{"compound": "aqueous cleavage of the Hf-O bond of Hf(OH)3-OZr(OH)3 (a cluster model of doped or mixed HfO2) by HF2⁻", "system": "+3 explicit H₂O, c(etchant) = 1 mol/L, metal first coordinates the entering group, alternative to the most favorable path found", "method": "ωB97M-V/SMD//B3LYP-D4", "remark": "this method missed its lab check; the metal has fewer neighbors than in many solids, so may react far more easily than its film; the metal may hold too few waters; ωB97M-V's barriers on metals are below measured ones; forms with a further bridge, which can be much lower, were left out", "Gibbs energy barrier at 25 °C (largest rise from the reactants or any minimum reached first) [kJ/mol]": 62.5}
{"compound": "α-Al2O3(0001), hydroxylated, 15.3 bridging OH groups/nm²", "system": "reaction O-H* + SiMe3(NMe2) → O-SiMe3* + HNMe2 (first ligand exchange), periodic surface cell, 1.37 nm²", "method": "HSE06-D3(BJ)//r²SCAN+rVV10", "remark": "r2SCAN+rVV10 missed its lab check on barriers; a higher saddle may lie on the way; a lower path may exist; includes a rearrangement after desorption; no saddle was found; the by-product is still bonded", "overall barrier (largest rise from any state to a later one, desorption included) [eV]": 2.06}
{"compound": "reaction Rh(C2H4)2Cp(g) + 9 HCOOH(g) → Rh(s) + 18 CO(g) + 31/2 H2(g)", "method": "ωB97M-V with measured sublimation enthalpies", "remark": "this method missed its lab check", "reaction enthalpy at 298 K [eV]": 12.89}
{"compound": "amorphous phase of In-Ga-Zn-O with 3:2:1 cation stoichiometry", "system": "O atom (bonded to 3 In and 1 Ga; 3.30 Å from the defect) at interstitial H (charge -1; as a hydroxyl; nearest metals Zn at 2.5 Å, Ga at 2.5 Å, In at 2.7 Å, In at 2.8 Å and Ga at 3.0 Å)", "method": "LAK on r²SCAN geometries", "remark": "such values missed their lab check; a learned potential made the glass; metals trap two of the electrons, and in HSE06 such forms are almost never as stable as charge +1", "quadrupole coupling C_Q of ¹⁷O [MHz]": 2.69}
{"compound": "BaTiO3(001) thin-film capacitor (polar tetragonal P4mm phase) with TiC(001) electrodes at zero bias (short circuit)", "system": "17 cation planes thick, ending in BaO, rock-salt TiC strained to fit the film, abrupt single-domain model", "method": "r²SCAN+rVV10", "remark": "not checked against measurements; the electrode is strained by up to 8.2%; carriers spilled into the film in r2SCAN+rVV10, so barriers and fields reflect a pinned band edge, not the interface", "out-of-plane polarization in the film's middle as a share of the bulk's [%]": 105}
{"compound": "amorphous In-Ga-Zn oxide (In:Ga:Zn = 2:1:3)", "system": "O atom (bonded to 2 In and 2 Zn; 3.31 Å from the defect) at an O vacancy holding one H (charge -1; as H on metal; the missing O was bonded to 1 In, 2 Ga and 1 Zn; nearest metals Ga at 1.3 Å, In at 1.7 Å, Zn at 2.7 Å, Ga at 3.1 Å and Zn at 3.3 Å)", "method": "LAK on r²SCAN geometries", "remark": "such values missed their lab check; a learned potential made the glass; metals trap two of the electrons, and in HSE06 such forms are almost never as stable as charge +1; the sign means little, as η is near 1", "quadrupole coupling C_Q of ¹⁷O [MHz]": -2.31}
{"compound": "Si(100)-(2×1), with one OH and one H on each dimer, and every OH on the same side of the row", "system": "N atom (in C2H6N; bonded to 2 C, and to Si of the surface) of reacted Sn(NMe2)4 (split into C6H19N3Sn (with H from the slab, on Si) and C2H6N (on Si)), coverage 0.85 per nm²", "method": "PBEsol ΔSCF on r²SCAN+rVV10 geometries", "remark": "its lab check passed, but had no case like this; other products may be lower", "core-level N 1s binding energy (from the vacuum level of the adsorbate-free surface, calibrated to one measured line) [eV]": 403.02}
{"compound": "the gas-phase reaction SiI3OC(CH3)(CHC(CH3)(O)) → CH3CCC(CH3)O + SiI3OH", "method": "r²SCAN-D4//PBE0-D3(BJ)", "remark": "not checked against measurements", "reaction enthalpy at 298 K [kJ/mol]": 161.8}